Computed values

Q: What does transition-state theory on r2SCAN+rVV10 (no better than guessing on published processes) give for the initial uptake of SiH2I2 with no inhibitor on bare TiN(100) compared with a-Si₃N₄ terminated by 4.3 NH₂ and 4.3 NH groups per nm² (under 10 Pa of precursor) (remark: this method missed its lab check on sticking probabilities; first steps on ideal surfaces, not a film's selectivity; one patch of a glass that a learned potential made; the limits are for a further step that takes 1 s or no time; the slab has a lower form; this approach missed its lab check on selectivity; uptake on TiN(100) may be too high)?
A: The lower limit of log10 of the uptake rate on TiN(100) over that on Si3N4 (550 °C) is 0.9 and the upper limit of log10 of the uptake rate on TiN(100) over that on Si3N4 (550 °C) is 3.1.

Task: estimate the transition-state theory on ωB97M-V//r2SCAN+rVV10 result for the reaction O-H* + Ru(EtCp)2 → O-Ru(EtCp)* + EtCpH (Ru(EtCp)2 = bis(ethylcyclopentadienyl)ruthenium) at a full inhibitor layer of trimethoxy(propyl)silane (bound by Si(nPr)(OMe)3 + H* → SiC5H13O2* + CH4O; 1.6 per nm²), less one molecule per cell, on amorphous Ta₂O₅ with 4.7×10¹⁴ OH/cm² (at a gas pressure of 10 Pa, in a 1.27 nm² simulation cell) (remark: not checked against measurements; from a constrained structure, not a true saddle; one patch of a glass that a learned potential made; the slab has a lower form; with estimated vibrations).
Answer: Arrhenius activation energy of the reaction from the adsorbed state (250 °C) 1.11 eV, log10 of the rate constant of the reaction from the adsorbed state in s⁻¹ (250 °C) 1.3, log10 of the reverse rate constant in s⁻¹ (250 °C) 10.3 and log10 of the forward rate per site in s⁻¹, ignoring the reverse reaction (250 °C) -2.3